Computed values

tetragonal Tl3BeF5 (I4/mcm) by r²SCAN => V/N 17.1 Å3/atom